DFT results

compound	space group	system	functional	remark	result	measured
Al2ZnSe2Te2	C2	-	DFT-PBEsol	-	a-axis lattice constant 8.060 Å; b 11.21 Å; c-axis lattice parameter 5.785 Å; interaxial angle β in the conventional cell 133.9 deg	-
Sn3Ge2SiN8	Pm	substitutional S on the N site (SN) (site 1 of 8), 6.25% S-doped	DFT-PBEsol	doubtful: the moment doesn't fit the electron count, so bands are partly filled on this k-mesh	net μ_spin per cell 0.541 μB; largest atomic spin magnetic moment 0.091 μB	-
SnSi2O6	C2	substitutional Bi on the Sn site (BiSn), on 1 of 4 sublattice sites	DFT-PBEsol	-	substitution energy 2.44 eV	-
vacancy-ordered double perovskite SnCs2I6(1 1 1)	-	20.0 Å thin film	DFT (r2SCAN)	-	calculated direct band gap 0.448 eV	-
SnGeSSe3	Pm	two-dimensional (2D) nanosheet, 2 ML	rev-vdW-DF2	doubtful	E_vac − E_CBM 5.76 eV	-
TaP	I41md	-	PET-MAD-S 1.6 (machine-learned potential)	-	GH 98.33 GPa; VRH Young's modulus 247.2 GPa; isotropic Poisson ratio (VRH) 0.257; polycrystalline longitudinal elastic wave velocity vl 5.175 km s⁻¹; transverse wave speed cT in a polycrystalline solid 2.960 km s⁻¹; Debye temperature from elastic constants 391.2 K	-
Sb2S3	P-3m1	two-dimensional (2D) nanosheet, layer number N = 1	rev-vdW-DF2	-	conduction-band effective mass 0.16 m₀	-
BiSb3Te6	Cm	neutral Te vacancy (next to 1 Bi and 2 Sb), 30-atom cell	r2SCAN+D3(BJ)	-	mean radial shift ⟨Δr⟩ of the defect's first neighbours (negative if inward) -0.241 Å; max. displacement of host atoms 0.564 Å	-
Ti(10-10)	P6/mmm	18.5 Å thin film	DFT-PBEsol	-	work function φ 3.53 eV	Ti (P63/mmc): work function 4.1 eV (photoelectric)
RbCsGeF6	F-43m	-	rSCAN	doubtful	maximum zone-centre vibrational frequency of the computational cell 623.8 cm⁻¹	-
Cu2LaGe2(1 0 0)	I4/mmm	6.3 Å thin film	DFT-PBE	-	work function φ 3.87 eV	-
zinc-blende CdTe(1 1 0)	-	4.7 Å thin film	hybrid DFT (HSE06)	-	calculated direct band gap 2.692 eV	bulk CdTe (sphalerite, F-43m): band gap 1.5 eV (at Γ)
RbH2CdOI3	Cc	-	DFT-PBEsol	-	average volume per atom 29.8 Å³/atom	-
GaAlB4N6	Pm	substitutional Ge on the B site (GeB) (site 1 of 4), on 1 of 8 sublattice sites	DFT (LDA)	doubtful	net μ_spin per cell 0.365 μB; largest atomic spin magnetic moment 0.039 μB	-
KCl	Pm-3m	Cs substituting for K, 1 in 16	DFT (LDA)	-	a-axis lattice constant 3.653 Å; avg. dopant–NN distance (8 neighbors) 3.259 Å; atomic volume change ΔΩ/Ω0 2.295 %	-
SiGe	P1	neutral vacant Ge site (VGe) (site 4 of 4), supercell size: 32 atoms, chemical potential limit: Si-rich	DFT-PBE	doubtful: it includes the strain energy of another functional's geometry	defect formation energy 3.30 eV	-